Computed values

Formula & System & Theory & Remark & Energy change of the surface reaction, each species adsorbed on its own [eV] \\
\hline
the reaction Ru(CH3C(O)CHC(CH2)O)(acac)* → Ru(acac)* + CH3C(O)CHC(CH2)O* on Al/Ru-terminated RuAl(110) & acac: acetylacetonate & rev-vdW-DF2 & this method puts whole depositions too far uphill & -0.45 \\